Simulation summary

Calculations on LaLi$_{2}$NaP$_{2}$ (P-3m1) with r2SCAN meta-GGA yield a hole conductivity effective mass (directional harmonic mean) of 0.496 m_e. With r2SCAN meta-GGA, we obtain for a Ge$_{\mathrm{C}}$ center (next to 1 Si and 3 Ti) in Ti$_{2}$SiMoC$_{4}$ (P3m1) (sublattice concentration 1/16) a density of states N(E) averaged over approximately E$_{F}$ ± 0.4 eV of 0.343 states/eV per atom. With r2SCAN+SOC, we obtain for Sr$_{2}$SbSnP(010) (P2$_{1}$/m) (slab thickness = 4.4 Å) (remark: doubtful: it includes the strain energy of another functional's geometry) a surface energy γ of 0.5 J m⁻². Calculations on the (110) surface of Pt3Cu (P4/mmm) (9.7 Å film) with DFT (PBEsol) yield a density of states N(E) averaged over approximately E$_{F}$ ± 0.2 eV of 1.385 states/eV per atom. Calculations on a neutral Br$_{\mathrm{La}}$ center in La$_{2}$GeBr$_{2}$ (P-3m1) (periodic cell with 35 atoms) with evGW0@PBEsol yield a calculated largest gap near E$_{F}$ of 0.567 eV and a calculated energy gap between occupied and unoccupied states of 0.567 eV. Calculations on a neutral V$_{\mathrm{Ag}}$ center in CoAgRb$_{2}$Cl$_{6}$ (Fm-3m) (periodic cell with 40 atoms) with DD-r2SCANH (remark: doubtful: the k-mesh, or the interpolation on it, may be too coarse) yield a calculated largest gap near E$_{F}$ of 0.867 eV and a calculated energy gap between occupied and unoccupied states of 0.867 eV. Calculations on AlGaSc(100) (Pnma) (slab thickness = 9.9 Å) with BEEF-vdW yield a density of states N(E) averaged over approximately E$_{F}$ ± 0.2 eV of 0.795 states/eV per atom. With HSE06 hybrid DFT, we obtain for the (11-20) surface of SrPdF6 (R-3m) (7.3 Å film) a calculated bandgap of 4.5 eV. With r2SCAN meta-GGA, we obtain for In$_{6}$Ag$_{3}$Au$_{3}$Ni$_{2}$Cu (R3) an atomic volume of 19 A^3/atom. Calculations on MoP$_{2}$ (molybdenum diphosphide) (P2$_{1}$) with PBEsol+DMFT yield a largest persistent d-electron local moment in the paramagnet of 0.000 Bohr magnetons, a maximum equal-time d-shell moment of 1.706 Bohr magnetons and a QP mass enhancement of 1.084. With r2SCAN meta-GGA, we obtain for a Ni$_{\mathrm{Ir}}$ center in a sheet of IrSF (sublattice concentration 1/12) a substitutional energy of -0.2 eV. With HSE06 hybrid DFT, we obtain for a Na$_{\mathrm{Si}}$ center in SiO$_{2}$ (silicon(IV) oxide) (P6$_{3}$22) (sublattice concentration 1/12) (remark: doubtful: the cell's symmetry or starting geometry may have kept it from a lower structure) a calculated largest gap near E$_{F}$ of 4.646 eV and a calculated energy gap between occupied and unoccupied states of 0.140 eV. Experimentally, undoped SiO2 (amorphous, fused silica) has a band gap of 9.0 eV (298 K). With DFT (PBEsol), we obtain for Zn$_{2}$HgS$_{3}$(100) (Imm2) (slab thickness = 7.8 Å) a surface energy γ of 0.4 J m⁻². Calculations on Ag substituting for Pt in PtAu2Zn (I-4m2) (1 in 8) with DFT (PBEsol) yield a lattice parameter along the a axis of 3.983 Å, a c-axis lattice parameter of 7.916 Å, a mean dopant-site bond length (CN = 12) of 2.834 Å and a relative change in mean atomic volume of 0.393 %. With r2SCAN meta-GGA, we obtain for a (110) slab of CrCs$_{2}$F$_{6}$ (≈13 Å thick, F → Cl substitution at the outermost F sites) an electron affinity (EA) of 6.7 eV. With HSE06 hybrid DFT, we obtain for TlAgO$_{2}$(11-20) (R-3m) (slab thickness = 6.9 Å) (remark: doubtful: this k-mesh is coarse for a metal) an electron affinity (EA) of 4.9 eV.